Computed values

1. SiTa2 (space group I4/mcm), (101) surface, 9.7 Å film: GGA-PBEsol density of states within about 0.2 eV of the Fermi level 0.834 states/eV per atom
2. BiLa2O2 (space group I4/mmm), (100) surface, 8.2 Å film: GGA-PBE density of states within about 0.2 eV of the Fermi level 0.312 states/eV per atom
3. CdNa2Si (space group F-43m): DFT-LDA (remark: doubtful) density of states within about 0.2 eV of the Fermi level 0.082 states/eV per atom
4. MoPt2-type Ni2V, (010) surface, 8.9 Å film: PW91 density of states within about 0.2 eV of the Fermi level 1.325 states/eV per atom
5. ScAgGe (space group P-62m), (10-10) surface, 3.9 Å film: rev-vdW-DF2 density of states within about 0.2 eV of the Fermi level 1.014 states/eV per atom
6. ZrPtSi2 (space group Pmn21), (100) surface, 4.1 Å film: rev-vdW-DF2 density of states within about 0.2 eV of the Fermi level 0.453 states/eV per atom
7. rock-salt HfC (space group Fm-3m), (001) surface, 18.6 Å film: PBE+SOC density of states within about 0.2 eV of the Fermi level 0.126 states/eV per atom
8. delta-NW (space group P-6m2): GGA-PBE density of states within about 0.2 eV of the Fermi level 0.514 states/eV per atom, mean Fermi velocity 7.074 10⁵ m/s
9. MnNb, (010) thin film, about 11 Å thick ({110} on the underlying cubic axes), with Ti for the outermost Mn: GGA-PBE density of states within about 0.2 eV of the Fermi level 1.085 states/eV per atom
10. GeIrPd (space group P4/nmm), (100) surface, 3.9 Å film: GGA-PBE density of states within about 0.2 eV of the Fermi level 0.921 states/eV per atom
11. ZrNiSi2 (space group Pmn21): GGA-PBE density of states within about 0.2 eV of the Fermi level 0.282 states/eV per atom
12. AlLi, (110) thin film, about 11 Å thick, with Cd for the outermost Li: r²SCAN (remark: doubtful) density of states within about 0.2 eV of the Fermi level 0.299 states/eV per atom
13. AlFe (space group Pm-3m), (110) surface, 4.0 Å film: GGA-PBEsol (remark: doubtful) density of states within about 0.2 eV of the Fermi level 1.016 states/eV per atom
14. SnGe (space group Pmma): r²SCAN (remark: doubtful) density of states within about 0.2 eV of the Fermi level 0.071 states/eV per atom
15. HfTi2N3 (space group Immm): GGA-PBEsol density of states within about 0.2 eV of the Fermi level 0.393 states/eV per atom
16. S4SnTi (space group P2/m), 2D sheet, 1 layer: GGA-PBE density of states within about 0.2 eV of the Fermi level 0.131 states/eV per atom
17. PdRh (space group P4/mmm), (110) surface, 9.6 Å film: GGA-PBEsol density of states within about 0.2 eV of the Fermi level 1.821 states/eV per atom
18. N5Ti4Zr (space group I4/m): r²SCAN density of states within about 0.2 eV of the Fermi level 0.399 states/eV per atom
19. CsCl-type MgPd (space group Pm-3m), (110) surface, 11.3 Å film: WC density of states within about 0.2 eV of the Fermi level 0.405 states/eV per atom
20. FeNi (space group R-3m), (10-10) surface, 5.7 Å film: GGA-PBEsol density of states within about 0.2 eV of the Fermi level 1.113 states/eV per atom, spin polarisation near the Fermi level -72.46 %, largest spin moment on one atom 2.856 μB
21. fluorite-type CoSi2 (space group Fm-3m), (111) surface, 9.3 Å film: optB86b-vdW density of states within about 0.2 eV of the Fermi level 0.686 states/eV per atom
22. AuPt (space group R-3m), (10-10) surface, 6.5 Å film: GGA-PBEsol density of states within about 0.2 eV of the Fermi level 0.980 states/eV per atom
23. TiIrO4 (space group Cmmm), (100) surface, 9.6 Å film: DFT-LDA density of states within about 0.2 eV of the Fermi level 0.601 states/eV per atom
24. AsNbPTa (space group Imm2): DFT-LDA density of states within about 0.2 eV of the Fermi level 0.165 states/eV per atom